Simulation summary

Formula  Symmetry  System  Theory  Remark  Result
Cd2ZnSe3  P3m1  -  PET-OMAD-S (machine-learned potential)  -  E_form -0.6 eV/atom
K4AgAuSbAs  Cm  (001) biaxial strain, ε = +0.75%  PBEsol  -  orientationally averaged effective hole mass (harmonic average) 1.381 mₑ; E(ε) − E(0) 0.416 meV/atom; mean in-plane stress σ∥ (positive = tensile) 0.294 GPa
InAl5P6  Pmm2  -  r²SCAN  without LO-TO splitting  highest phonon wavenumber at q = 0 (without LO–TO splitting) 460 1/cm
LuCoMnO4  R3m  (0001) biaxial strain, ε = -3%  PET-OMat-S (machine-learned potential)  -  E(ε) − E(0) 18.66 meV/atom; mean in-plane stress σ∥ (positive = tensile) -8.365 GPa
HfSnO4  Cmmm  -0.8% biaxial strain in the (100) plane  PBE  -  lattice constant a 6.870 Å; length of lattice vector b 6.842 Å; c 3.197 Å; theoretical density 7.983 g/cm3; average nearest-neighbour interatomic distance 2.082 Å; shortest bond length from Sn to its first coordination sphere 2.083 Å
Mg2CdZn3Se6  P3m1  biaxially strained by +1% in the (11-20) plane, cell otherwise fixed  PBE0@PBE  -  calculated bandgap energy 2.7 eV
Ga3ScAl2N6  P31m  biaxially strained by +1% in the (0001) plane, cell otherwise fixed  PBE  -  calculated minimum direct band gap 2.577 eV
Li2InScO4  P-3m1  -  PBEsol  -  min. optical phonon freq. at Γ (imag. as negative) -123.7 1/cm; ε∞ (isotropic average) 3.736
Ga2SeTe2  -  atomically thin sheet  r²SCAN  -  vacuum work function 5.3 eV
gamma-GeTe  -  (001) biaxial strain, ε = +2%  LDA  -  calculated minimum direct band gap 0.624 eV
WMoCo6  P-6m2  at 15 GPa  PBE  -  electronic density of states near the Fermi level (within about 0.2 eV) 0.719 states/eV per atom; spin polarisation near the Fermi level -8.95 %; maximum spin magnetic moment on a single atom 0.337 μ_B
Al4TeSe2S  P3m1  +1.5% [1-100]/[0001] shear strain  LDA  -  calculated minimum direct band gap 1.091 eV